r2SCAN meta-GGA gives the (100) surface of ScV2Pd4Sb4 (I-42m) a surface energy of 1.10 J/m2.
r²SCAN+rVV10 gives hexagonal copper(I) phosphide(11-21) a surface energy of 1.12 J/m2.
r2SCAN meta-GGA predicts that the (010) surface of DyPtAu (Cmcm) has a surface energy of 1.15 J/m2.
r²SCAN+U+rVV10 predicts that Cd1 Ge1 Mn1 O4(2 1 0) (Pnma, orthorhombic) has a surface energy of 1.20 J/m2.
r²SCAN+rVV10 predicts that Te4 V1(2 1 1) (P4/mcc, tetragonal) (remark: perhaps lowered by a distortion) has a surface energy of 0.38 J/m2.
r2SCAN meta-GGA gives Fe5 La1 P3(1 3 1) (Cmcm, orthorhombic) a surface energy of 1.51 J/m2.
r2SCAN meta-GGA gives Ca2 F12 Li2 Nd1 Y1(0 0 1) (C2, monoclinic) a surface energy of 0.70 J/m2.
r2SCAN meta-GGA gives B4 Be1 C4 Mg1(2 0 1) (Cm, monoclinic) (remark: may be polar) a surface energy of 2.22 J/m2.